DFT results

According to LDA, a neutral Si-on-Se antisite (site 2 of 2) in Y4SiSe3 in I4/mmm (32-atom cell, from the pure elements) (remark: doubtful: it includes the strain energy of another functional's geometry) has a formation energy of 2.00 eV. According to LDA, neutral silver on the scandium site (4-fold site) in AgSc6Te2 in P-62m (relative to the pure elements, supercell of 27 atoms) (remark: doubtful: it includes the strain energy of another functional's geometry) has a formation energy of 0.68 eV. According to HSE06, a neutral missing barium atom (12-fold site) in Sc2Ba3O7 in I4/mmm (relative to the pure elements, supercell of 24 atoms) (remark: doubtful: it includes the strain energy of another functional's geometry) has a formation energy of 11.01 eV. At the PET-OMat-S (machine-learned potential) level, a neutral nitrogen interstitial in AlCoRhRu in P3m1 (relative to the pure elements, supercell of 36 atoms) shows a formation energy of -0.12 eV.